DFT results

r2SCAN predicts that nickel cobalt germanide (NiCo$_6$Ge) (P-6m2) ((0001) in-plane biaxial strain of +1.5%, no out-of-plane cell relaxation) has a magnetization M of 1.38 μ_B/atom.
BEEF-vdW gives intermetallic Cr$_3$Al$_4$In$_4$ (Cm) (remark: not the ground state) a magnetization M of 0.69 μ_B/atom.
PBEsol+SOC predicts that barium cobalt mercury oxide (Ba$_2$CoHgO$_4$) (P2/m) has a magnetization M of 0.37 μ_B/atom.
PBEsol gives intermetallic MgMnRu$_4$Ga$_2$ (Immm) a magnetization M of 0.25 μ_B/atom.